With r2SCAN+rVV10, we obtain for the reaction Zr-O + H2O → Zr-OH + H-O of one molecule with one Zr-O bond in amorphous ZrO2 (at one 2.01 Å bond picked for a low transition state, with the attacked Zr bonded to 7 O, and the leaving O to 2 Zr at an angle of 150° to the bond, with the molecule beside it, before it reacts) (remark: a learned potential made the glass; other bonds change too) a Bader charge of the attacked Zr of 2.68 e, a Bader charge of the leaving O of -1.27 e, a Bader charge of the molecule's O of -1.35 e and a Bader charge of the transferred H of 0.66 e. Calculations on the reaction Zr-O + H2O → Zr-OH + H-O of one molecule with one Zr-O bond in amorphous Zr2Al2O7 (at one 2.06 Å bond picked as typical, with the attacked Zr bonded to 8 O, and the leaving O to 3 Zr at angles of 111° and 121° to the bond, with the molecule beside it, before it reacts) with r2SCAN+rVV10 (remark: a learned potential made the glass; other bonds change too) yield a Bader charge of the attacked Zr of 2.64 e, a Bader charge of the leaving O of -1.35 e, a Bader charge of the molecule's O of -1.43 e and a Bader charge of the transferred H of 0.64 e.